According to r2SCAN+U, γ-manganese dioxide [C2/m, #12] (element: Li) has a mean voltage of filling it with Li of 3.39 V and a capacity on filling it with Li of 100 mAh/g.